crystal, space group, method, Kurtz–Perry effective second-harmonic generation coefficient d_KP [pm/V], max. d_SHG (all polarizations parallel) [pm/V], Miller's delta [pm/V]
orthorhombic F3 I1 O1, P212121, r²SCAN, 0.29, 0.39, 0.038
monoclinic Cd2 Mg1 Te3, Cc, r²SCAN, 32.0, 44.6, 0.199